Computed values

Calculations on CdZn4SeTe4 in Cm, #8 ([0001]–[1-100] shear strain: +3.6%) with HSE06@PBE yield a calculated minimum vertical band gap of 1.066 eV.
Calculations on barium tin oxide (Ba6SnO8) in Fm-3m, #225 (biaxial ε∥ = +3%, (001) plane) with r2SCAN yield a calculated minimum vertical band gap of 1.714 eV.
Calculations on CdB2O4 in I4/m, #87 (-2.4% [001] uniaxial strain) with DD-RSH-CAM yield a calculated minimum vertical band gap of 7.088 eV.
Calculations on BiSF in P4/nmm, #129 (constrained to the YSF lattice) with B3PW91 yield a calculated minimum vertical band gap of 2.569 eV.
With MN15, we obtain for KTlC2O6 in R-3, #148 a calculated minimum vertical band gap of 6.338 eV and an optical transition energy (median) of 13.40 eV.
With HSE06+D3(BJ), we obtain for C20H14P2O2 in P-1, #2 a calculated minimum vertical band gap of 2.039 eV.
With HSE06, we obtain for Cd2ZnS2Te in P3m1, #156 (-1.5% [1-100] uniaxial strain) a calculated minimum vertical band gap of 0.428 eV.
With PBEsol, we obtain for yttrium scandium gallium nitride (YSc2Ga3N6) in Cm, #8 a calculated minimum vertical band gap of 1.098 eV.